Computed values

MgGa2, (0001) slab, ≈10-Å-thick layer by r2SCAN meta-GGA (remark: doubtful) => density of states within about 0.2 eV of the Fermi energy 0.373 states/eV per atom
Zr3CuAl3Si2 [P31m], indium-on-aluminum substitution, 1 out of 9 by HSEsol => density of states within about 0.4 eV of the Fermi energy 0.280 states/eV per atom